Simulation summary

BeLi3F5 in No. 31 was studied in r²SCAN, where its formation energy equals -3.27 eV/atom.

Ba3SiO in No. 62 was studied in r²SCAN+rVV10, where its formation energy equals -1.45 eV/atom.